{"formula": "PdNa2H4", "sg": "I4/mmm", "case": "neutral O at an interstitial site, relative to the pure elements, supercell of 28 atoms", "xc": "SCAN", "remark": "doubtful: it includes the strain energy of another functional's geometry", "formation enthalpy [eV]": -2.73}
{"formula": "silicon monoselenide", "sg": "C2/m", "xc": "r2SCAN+rVV10", "atomic volume [Å³/atom]": 26.3}
{"formula": "Ti3VAl2C2", "sg": "P-3m1", "case": "B substituting for C (site 2 of 3), 25% B", "xc": "PBEsol", "density of states N(E) averaged over approximately E_F ± 0.4 eV [states/eV per atom]": 0.464}
{"formula": "NiCo3Fe3", "sg": "R3m", "xc": "PBEsol", "net spin moment [μB per atom]": 1.77}
{"formula": "GaCdZnAgTe4", "sg": "Pm", "xc": "PBEsol", "polycrystalline shear modulus in the Voigt-Reuss-Hill approximation [GPa]": 15.57, "Young's modulus (Voigt–Reuss–Hill average) [GPa]": 41.91, "highest zone-center phonon frequency of the computed cell [cm-1]": 215.7, "energy of mixing ΔE_mix (reference states: AgCd2GaTe4 and AgZn2GaTe4, both in space group Pm) [meV atom⁻¹]": -1.639, "Poisson's ratio from the Hill-averaged bulk and shear moduli": 0.345, "aggregate compressional wave velocity V_P [km s⁻¹]": 3.347}
{"formula": "CrBaSeO6", "sg": "C2", "case": "neutral Cu at an interstitial site, relative to the pure elements, supercell of 27 atoms", "xc": "HSE06", "remark": "doubtful: it includes the strain energy of another functional's geometry", "formation enthalpy [eV]": -0.97}
{"formula": "LuY3La2O9", "sg": "P3m1", "case": "neutral H at an interstitial site, supercell of 45 atoms", "xc": "DD-RSH-CAM", "calculated largest E_g near the Fermi energy [eV]": 4.568, "calculated electronic gap between occupied and empty levels [eV]": 1.839, "net spin magnetisation per cell [Bohr magnetons]": 1, "maximum local spin moment [Bohr magnetons]": 0.078}
{"formula": "Se2S", "sg": "P21", "case": "Sb at the Se position (site 2 of 2), 1-in-24 replacement", "xc": "r2SCAN+rVV10", "remark": "doubtful: it includes the strain energy of another functional's geometry", "ΔE_sub [eV]": 0.36}